Task: estimate the PBE result for zircon-type scandium phosphate(110) surface (4.7 Å film) (remark: doubtful: it includes the strain energy of another functional's geometry).
Answer: surface energy per unit area 0.7 J/m²

Task: estimate the MEAM (force field) result for Pt2Mo-type Ni2V(001) surface (Immm) (3.7 Å film).
Answer: surface energy per unit area 2.4 J/m²

Q: What does PBE give for TaSiC2(11-20) surface (P6_3mc) (6.4 Å film) (remark: doubtful: it includes the strain energy of another functional's geometry)?
A: The surface energy per unit area is 2.0 J/m².

Task: estimate the PBEsol result for the (110) surface of anatase IrO2 (I41/amd) (6.8 Å film).
Answer: surface energy per unit area 1.7 J/m²

Experiment gives Al (Fm-3m) a mean surface energy of 1.14 J/m² (at 23-32% of melting temperature, possibly oxidized surface, void annealing).
Q: What does r2SCAN give for the (0001) surface of dhcp Al (P63/mmc) (16.2 Å film)?
A: The surface energy per unit area is 1.0 J/m².

Task: estimate the PBE result for a (001)-oriented surface of vanadium dioxide(R) (5.7 Å film).
Answer: surface energy per unit area 1.0 J/m²

Task: estimate the PBE result for Ni6Fe(100) surface (C2/m) (12.4 Å film).
Answer: surface energy per unit area 2.2 J/m²

Q: What does PBE give for ordered Hf0.5Zr0.5Si(010) surface (P2_1/m) (3.8 Å film)?
A: The surface energy per unit area is 1.9 J/m².